Simulation summary

| Crystal | Symmetry | Functional | Remark | Highest-frequency Γ mode without LO–TO splitting [1/cm] |
|---|---|---|---|---|
| ZnHfN2 | I41/amd | r2SCAN | has imaginary modes; without LO-TO splitting | 582 |
| CaC2O4 | Pmna, #53 | r2SCAN | without LO-TO splitting | 1721 |
| CsP7 | Pbcm, #57 | r2SCAN+rVV10 | without LO-TO splitting | 487 |
| Gd2Si2O7 | P4_12_12, #92 | r2SCAN | without LO-TO splitting | 1025 |
| LaCu3S3 | P-31m, #162 | r2SCAN | without LO-TO splitting | 323 |
| Pb5Zr4TiO15 | Cm, #8 | r2SCAN | without LO-TO splitting | 736 |
| Ba3Dy4O9 | R32, #155 | r2SCAN | has imaginary modes; without LO-TO splitting | 672 |
| YAg3F6 | R-3c, #167 | r2SCAN | has imaginary modes; without LO-TO splitting | 489 |